Computed values

1. YSc2N3 (P4/nmm), (100) surface, 8.2 Å film: r²SCAN surface energy 2.64 J/m²
2. HfNiGe2 (P4/nmm, no. 129), (100) slab, film thickness 3.8 Å: GGA-PBEsol surface energy 1.70 J/m²
3. Cu2GeO3 (Cc, no. 9), (010) slab, film thickness 15.9 Å: MACE-MPA-0 (machine-learned potential) surface energy 0.59 J/m²
4. Ba3CuIn (C2/m, no. 12), (110) slab, film thickness 8.4 Å: r2SCAN+SOC (remark: doubtful: it includes the strain energy of another functional's geometry) surface energy 0.35 J/m²
5. MgBe2Se3 (Cc, no. 9), (010) slab, film thickness 17.3 Å: HSEsol (remark: doubtful: it includes the strain energy of another functional's geometry) surface energy 0.54 J/m²
6. NiCuSn2 (P-3m1, no. 164), (11-20) slab, film thickness 8.0 Å: r²SCAN surface energy 1.20 J/m²
7. BaHOBr (Pnma, no. 62), (010) slab, film thickness 4.3 Å: DFT-LDA (remark: doubtful: it includes the strain energy of another functional's geometry) surface energy 0.40 J/m²
8. MgZnO2 (Pna21), (100) surface, 5.7 Å film: rigid-ion Morse (force field) surface energy 1.21 J/m²